Computed values

Task: estimate the transition-state theory on HSE06-D3(BJ) on r2SCAN+rVV10 geometries result for one HF molecule on suspended single-layer h-BN with a tetravacancy (one N plus its three neighbors) whose 6 edge atoms are substituted with O (remark: not checked against measurements; rough, by a factor of ten or more; no tunnelling).
Answer: log10(k/s⁻¹) for crossing the permeation barrier, per pore, from the gas at 1 bar and 25 °C 1.1 and log10(k/s⁻¹) for crossing the permeation barrier, per pore, from the gas at 1 bar and 400 °C 3.5